Simulation summary

We ran r2SCAN meta-GGA on interfacial Cl in the Cu(111)/Ti-TiN(111) coincidence interface (Ti-terminated TiN) (one solute atom per 0.66 nm², matched at 4:3 surface cells, rotated by 30°, TiN strained by -2.4% and -2.4%) (remark: not checked against measurements; an idealized interface, with no sites tried inside the TiN; the conductor would break within itself first) and found that its surface segregation energy, substitutional solute in bulk Cu to the Cu fracture surface, negative if bound is -3.82 eV.
When one Ar atom in a-Si:H with 10 at.% H (H12Si108 model) (at one cell's bottleneck, in a ring of 12 Si atoms, centred 2.18 Å from the nearest atom of the undisturbed glass, closest contact Ar to Si 2.61 Å) is calculated with r²SCAN+rVV10 (remark: not checked against measurements; a learned potential made the glass), the activation energy for permeation, from the gas phase to the top of the easiest path through the glass is 5.26 eV, the diffusion barrier (highest point on the lowest-barrier path through the glass, relative to the lowest-energy site) is 5.18 eV and the permeation-barrier zero-point correction ΔE_ZPE is 0.03 eV.
When perovskite LaScO3 ((111) film at +2% biaxial strain, space group P21/c) is calculated with HSE06 on r²SCAN+rVV10 geometries (remark: not checked against measurements), the computed electronic band gap is 5.86 eV.
We ran r2SCAN meta-GGA on the S–H complex (S_O–H_i) in wurtzite zinc(II) oxide (charge +1) (remark: such values missed their lab check) and found that its initial-state O 1s core-level binding energy shift relative to the pristine crystal for an atom 2.1 Å from the defect center is 1.52 eV, its O 1s BE(defective) − BE(pristine), initial state only, 2-atom mean for the lower-valued of 2 kinds of site at 3.0 Å from the defect centre is 0.38 eV, its average initial-state O 1s core-level shift (CLS, binding-energy scale) from pristine bulk for 2 atoms in the shell 3.0 Å from the defect center, higher in value of the shell's 2 environments is 0.58 eV, its initial-state ΔEB(O 1s), defective minus perfect crystal, for a single atom 3.7 Å from the defect centre (lower signed value of 2 site types there) is 0.41 eV and its initial-state chemical shift of the oxygen 1s binding energy, referenced to the perfect lattice, for the atom with the higher value of 2 distinct kinds lying 3.7 Å from the centre of the defect is 0.64 eV.
We ran RPBE//r²SCAN+rVV10 on the reaction AlCl2* → AlCl* + Cl* (decomposition of an adsorbed fragment; the group's Cl moves to a surface Si atom that is two bonds from its site, and its Al atom bonds to a surface Si atom that is three or more bonds from its site) at the two atoms of one dimer (Si-AlCl2 and Si-Cl) on Si(001)-(2×1), bare except at the reaction site (2.36 nm² cell) (remark: r2SCAN+rVV10 missed its lab check on barriers; the saddle may be that of another motion; the surface rearranged as it relaxed) and found that its Ea (relative to an intermediate) is 0.31 eV, its reverse barrier height with respect to an intermediate is 0.31 eV and its overall energy barrier (largest rise from any state to a later one) is 0.40 eV.
We ran r²SCAN+rVV10 on an inhibitor layer of butylsilane (bound by SiH3(nBu) + H* → SiC4H11* + H2) on amorphous Al2O3 with 7.2 OH per nm² (1.11 nm² cell) (remark: this method missed its lab check on layers' densities and losses; one patch of a glass that a learned potential made; sensitive to the site; the slab has a lower form) and found that its reaction energy per additional molecule on increasing the coverage from 0 to 0.9 nm⁻² is -1.57 eV, its reaction energy per additional molecule on increasing the coverage from 0.9 to 1.8 nm⁻² is -1.58 eV, its reaction energy per additional molecule on increasing the coverage from 1.8 to 2.7 nm⁻² is -1.17 eV and its reaction energy per additional molecule on increasing the coverage from 2.7 to 3.6 nm⁻² is -1.07 eV.
When the reaction Hf(NMe2)4 → C8H23HfN4* + H* (by C-H scission; Hf(NMe2)4 = tetrakis(dimethylamido)hafnium) on clean (111) face of CoSi2 exposing a Si-Co-Si triple layer (1.10 nm² cell) is calculated with r²SCAN+rVV10, the dTS(C–H) of the bond cleaved in the reaction is 1.53 Å and the lower bound for the imaginary normal-mode frequency of the first-order saddle point is 950 1/cm.
When tetragonal P42/nmc Hf0.5Zr0.5O2 with Gd substituting 3.12% of the cation sites and F substituting 1.56% of the anion sites (stress-free, one quasi-random Zr16Hf15GdO63F cell) is calculated with HSE06 hybrid DFT (remark: not checked against measurements), the pseudocubic short-axis length is 5.081 Å, the length of the middle pseudocubic axis is 5.083 Å and the pseudocubic long-axis length is 5.210 Å.
When tungsten in Im-3m (in tension along [111], other stresses relaxed) is calculated with r2SCAN meta-GGA, the interatomic distance for the most elongated W–W neighbor pair under 27.5% tensile strain is 3.497 Å and the interatomic distance for the most elongated W–W neighbor pair under 30% tensile strain is 3.565 Å.
We ran HSE06 hybrid DFT on substitutional point defect I_N in an unsupported h-BN monolayer (remark: such sites, shapes and spins missed their lab check) and found that its total magnetic moment (spin only) in charge state +2 is 0.0 μB, its dNN(I–B), q = +2 is 2.35 Å, its Bader charge of I for the defect in charge state +2 is -0.16 e, its total magnetic moment (spin only) in charge state +1 is 1 μB, its dNN(I–B), q = +1 is 2.28 Å and its Bader charge of I for the defect in charge state +1 is -0.25 e.
When the gas-phase reaction ScCp2(OMe) → ScCp2 + OMe is calculated with a collision-limit estimate on ωB97M(2)//PBE0-D3(BJ) (remark: not checked against measurements), the common logarithm of an upper bound on the high-pressure-limit rate constant in s⁻¹ at 200 °C is -30.4, the common logarithm of an upper bound on the high-pressure-limit rate constant in s⁻¹ at 300 °C is -21.8 and the common logarithm of an upper bound on the high-pressure-limit rate constant in s⁻¹ at 400 °C is -15.7.
When the gas-phase dissociative ionization e⁻ + IrCl2(NH2) → IrCl(NH2) + Cl⁺ + 2 e⁻ is calculated with PBE0-D3(BJ)//ωB97X-D3(BJ) (remark: not checked against measurements; includes a large, rough spin-orbit shift; a ground state's spin is unsure), the thermochemical threshold at 0 K is 16.22 eV.
We ran ωB97M(2)//PBE0-D3(BJ) on the gas-phase reaction Ge2H6 → GeH3 + GeH3 and found that its bond strength as the dissociation enthalpy at T = 298 K is 293.4 kJ/mol.
We ran RPBE//r²SCAN+rVV10 on the reaction Zr* + SiCl4(g) → [1 Si in Zr's place]* + ZrCl4(g) at a top Zr atom (originally bonded to 6 O) on m-ZrO2(-111), clean surface (1.33 nm² cell) (remark: not checked against measurements) and found that its reaction energy of the conversion is 0.36 eV.
When the reaction cyclo[CH(Si)CHCHCHCH]* → (Cp)* + Si* on Sc/Si-terminated ScSi(010) (axes c < a < b) is calculated with rev-vdW-DF2 (remark: this method missed its lab check; the saddle has no imaginary mode on a rigid slab), the Ea from the adsorbed reactant is 0.19 eV.
When α-hafnium is calculated with RPBE, the change in equilibrium volume relative to rev-vdW-DF2 is 5.2 %.
We ran r²SCAN+rVV10 on a single Ru adatom on suspended single-layer 1H-MoS2 containing one S vacancy in its upper face, at 6% biaxial tension (where it lands from above) and found that its QB(Ru) is 0.11 e, its site-projected moment of Ru (Hirshfeld scheme) is 0.09 μB, its net magnetic moment (spin) is 0 μB, its distance of closest approach between Ru and S atoms is 2.28 Å and its distance of closest approach between Ru and Mo atoms is 2.44 Å.
We ran r2SCAN meta-GGA on an O atom (bonded to 3 In and 1 Ga at 1.85 to 2.31 Å) in amorphous In-Ga-Zn oxide (In:Ga:Zn = 2:3:1) (defect-free, quenched sample 1) (remark: such values missed their lab check; a learned potential made the glass) and found that its ¹⁷O quadrupolar coupling constant C_Q is 2.68 MHz and its quadrupole asymmetry parameter η is 0.77.
When Ir adatom on a free-standing 1T-TiS2 monolayer containing a single top-layer S vacancy is calculated with HSE06+rVV10 on r²SCAN+rVV10 geometries (remark: the same calculation in r2SCAN+rVV10 missed its lab check), the binding energy at the most stable site, relative to the free atom (positive = bound) is 5.50 eV, the energy of the transition state for crossing the sheet, with the free atom as zero is -3.96 eV, the most favorable site energy, adatom on the perfect sheet as reference is -0.54 eV and the ΔETS for passing through the sheet (ref. adatom on pristine sheet) is 1.00 eV.
We ran r2SCAN meta-GGA on an Ga atom inserted into amorphous Al2O3 (charge +1, mean over cells' lowest sites) (remark: a learned potential made the glass) and found that its QB(Ga) is 0.74 e and its net magnetic moment (spin) is 0 μB.
When an O atom (bonded to 2 Ga at 1.87 to 1.96 Å and 1 In at 2.24 Å; 2.7 Å from the defect's centre; 2.5 Å into the amorphous InGa3Zn2O8 from the interface) at an O vacancy (charge 0; 2.5 Å into the amorphous InGa3Zn2O8 from the interface) in a stack of a-HfO2 on a-InGa3Zn2O8 is calculated with PBEsol ΔSCF on HSE06 geometries (remark: atoms' shifts narrowly missed their lab check; one small model of the interface), the ΔBE (O 1s, same atom, with defect minus without) is 0.10 eV, the O 1s binding-energy shift excluding final-state screening, vs. the same atom with no defect is 0.21 eV and the contribution of final-state screening to the oxygen 1s XPS shift compared with the same atom without the defect is -0.11 eV.
We ran r²SCAN+rVV10 on indium and tantalum co-doped tetragonal-phase ZrO2 (P42/nmc), at 3.12% and 3.12% of cation sites, respectively (stress-free, one quasi-random Zr30InTaO64 cell) (remark: this method missed its lab check) and found that its energy relative to the polar orthorhombic Pca2_1 phase is 29.4 meV per formula unit.
When an In atom (neighbours O at 2.10, 2.12, 2.18, 2.24, 2.26 and 2.44 Å; nearest metal Ga at 3.06 Å; 4.8 Å from the defect) at an O vacancy holding one H (charge 0; as H on metal; the missing O was bonded to 1 In and 2 Ga; nearest metals In at 1.6 Å, Ga at 2.0 Å, Ga at 2.7 Å, Ga at 3.5 Å and In at 3.7 Å) in amorphous indium gallium oxide with an atomic In:Ga ratio of 1:1 is calculated with LAK on r²SCAN geometries (remark: not checked against measurements; a learned potential made the glass; the isotropic part lacks core polarization; this form is never the stable one in HSE06), the ¹¹⁵In isotropic hyperfine coupling constant is 39.2 MHz, the ¹¹⁵In A-tensor principal value (smallest by absolute value) is 36.5 MHz, the principal value of A(¹¹⁵In) with the second-largest magnitude is 37.2 MHz and the largest-magnitude eigenvalue of the In-115 hyperfine matrix is 43.8 MHz.
When scission of chemisorbed CH3N into adsorbed CH3 and adsorbed N on CsCl-type RuSi(110) with Ru/Si termination is calculated with harmonic transition-state theory on rev-vdW-DF2 (remark: this method missed its lab check on barriers), the log10 of the forward rate constant in s⁻¹ at 200 °C is -5.9, the log10 of the forward rate constant in s⁻¹ at 300 °C is -2.5, the log10 of the forward rate constant in s⁻¹ at 400 °C is -0.1 and the log10 of the reverse reaction rate per site in s⁻¹ at unit coverages and 300 °C is 2.6.